Calculated properties

Formula	Space group	System	Functional	Remark	Result
the gas-phase ion-pair formation e⁻ + RuOBr4 → RuBr4⁺ + O⁻ + e⁻	-	-	CCSD(T)//ωB97X-D3(BJ)	not checked against measurements; some of this molecule's thresholds have a large triples correction	E_th (thermochemical, 0 K) 11.15 eV
MgO	Fm-3m	interstitial Cl	HSE06	-	d_min(Cl–Mg), q = -1 2.16 Å
tetragonal LuRu2Si2	I4/mmm, No. 139	r²SCAN geometry	r²SCAN + SOC	-	ρ₀λ product along a (constant mean free path approximation) 15.5 ×10⁻¹⁶ Ω m²; ρλ along the c axis at constant λ 10.1 ×10⁻¹⁶ Ω m²; ratio λ/⟨σ⟩ of mean free path to direction-averaged conductivity (constant λ) 13.2 ×10⁻¹⁶ Ω m²
gas-phase dissociative ionization e⁻ + ZrCl2(NMe2) → ZrCl2 + NMe2⁺ + 2 e⁻	-	-	PBE0-D3(BJ)//ωB97X-D3(BJ)	not checked against measurements; a ground state's spin is unsure; the ion is taken intact, though it has a lower isomer	E_th (thermochemical, 0 K) 12.71 eV
the aqueous cleavage of the W-O bond of WO2(OH)-OWO2OH (a cluster model of WO3) by F⁻	-	3 further explicit waters, etchant at 1 mol/L, a path on which the metal first binds the new group	DLPNO-CCSD(T)/CBS//B3LYP-D4 plus ωB97M-V/SMD solvation	this method missed its lab check; the metal has fewer neighbors than in many solids, so may react far more easily than its film; the metal may hold too few waters; ωB97M-V's barriers on metals are below measured ones; forms with a further bridge, which can be much lower, were left out	Gibbs free energy barrier at 25 °C (largest rise from the reactants or any preceding minimum) 29.8 kJ mol⁻¹; per-bond log10 TST rate (rate in s⁻¹) for 1 M etchant at T = 25 °C 7.6
AlSb	F-43m	slip by 1/6[11-2] on (111), in the glide set, with 2×10²⁰ free electrons per cm³	HSE06 on r²SCAN geometries	not checked against measurements	unstable stacking fault energy γ_usf with relaxation only normal to the slip plane 1136 mJ/m²; generalized stacking fault energy (GSFE) at the end of the slip path, relaxed only normal to the fault plane 25.2 mJ/m²
the gas-phase reaction NbCp(CO)4 → NbCp(CO)3 + CO	-	-	r²SCAN-D4//PBE0-D3(BJ)	not checked against measurements; a ground state's spin is unsure	ΔH_rxn at 298 K 213.8 kJ mol⁻¹
substrate-free ZrO2 film with a thickness of 5 cation layers, cut parallel to the (111) plane of the polar Pca21 crystal	-	polar along c, each face carrying 4 NH in place of 4 O per 46 Å²	r²SCAN+rVV10	not checked against measurements; includes the effect of the field from its faces' net charge	surface excess energy per unit area, averaged over the top and bottom surfaces and referenced to the crystal and free NH3 and H2O at 0 K 3.098 J m⁻²; energy above the monoclinic bulk (space group P21/c), with NH3 and H2O referenced to the free molecules at 0 K 919.5 meV per cation; formation energy per NH replacing one O of the pristine slab, using NH3 and producing H2O (negative if favorable) 1.077 eV
Ru(0001) (clean surface)	-	reaction RuCp2 → C10H9Ru* + H* (by C-H scission; RuCp2 = bis(cyclopentadienyl)ruthenium) at a full inhibitor layer of butanethiol (bound by BuSH → C4H9S* + ½ H2; 5.7 per nm²), less one molecule per cell,, A = 1.57 nm² per cell	r²SCAN+rVV10	not checked against measurements	reaction energy with the products still adsorbed, referenced to the separated reactants 0.13 eV
C	Fd-3m	interstitial H, charge +1, C1 but nearly C2 symmetry, local vibrational mode: the highest of 2, an asymmetric C-H-C stretch	r2SCAN	rough, as the stretch pulls hard on its neighbours	harmonic frequency ω 3081 cm^-1; harmonic vibrational frequency (96-site supercell, single k-point) 3069 cm^-1; harmonic frequency with the defect's H replaced by D 2214 cm^-1
gaseous ClOF	-	name: fluorooxochlorine	ωB97M-V//ωB97X-D3(BJ)	-	change in cation energy upon geometry optimization from the neutral structure -0.19 eV; ΔE_relax (anion, neutral geometry → anion geometry) -2.46 eV
CH3CCHCCH* → CH2CCHCCH* + H* on Al/Ir-terminated IrAl(110)	-	-	harmonic transition-state theory on RPBE//rev-vdW-DF2	-	log10(k_f/s⁻¹) at 200 °C 1.7; log10(k_f/s⁻¹) at 300 °C 3.4; log10(k_f/s⁻¹) at 400 °C 4.7; log₁₀(k_−1/s⁻¹), reverse step, per site with θ = 1 for each reacting adsorbate, T = 300 °C 5.4
reaction N2H4* → 2 NH2* on Mo(110) precovered with 1.1 PhEt per nm²	-	1.75 nm² cell, PhEt: ethylbenzene	r²SCAN+rVV10//rev-vdW-DF2	the same calculation in rev-vdW-DF2 missed its lab check on clean surfaces' barriers	E_TS − E_IS, with the adsorbed reactant as initial state 0.41 eV; reverse E_a relative to isolated adsorbed products 3.31 eV
lutetium-doped ZrO2 in the polar Pca2_1 phase, Lu on 6.25% of cation sites with compensating V_O on 1.56% of O sites	-	(001) film, 0% biaxial strain, one Zr30Lu2O63 SQS	r²SCAN+rVV10	not checked against measurements	calculated VBM–CBM gap (counting any defect levels) 3.73 eV
amorphous InGaZnO4 (cooled at 3 K/ps)	-	O atom (bonded to 1 In and 2 Ga; to 2 In and 2 Ga without the defect; 1.81 Å from the defect) at interstitial H (charge +1; as a hydroxyl; nearest metals Ga at 2.5 Å, Ga at 2.5 Å, In at 2.7 Å, In at 2.7 Å and In at 3.0 Å)	r2SCAN	not checked against measurements; a learned potential made the glass; without the cell's charged background, about 0.2 eV higher per unit of positive charge; with the core hole its sign may differ	initial-state O 1s core-level binding energy shift relative to the O average in the defect-free film 0.27 eV; initial-state contribution to the O 1s binding energy shift, referenced to the same atom with no defect present 0.05 eV
the gas-phase reaction CH3NHCCH → CHCNH + CH3	-	-	ωB97M(2)//PBE0-D3(BJ)	-	ΔH_rxn at 298 K 289.9 kJ mol⁻¹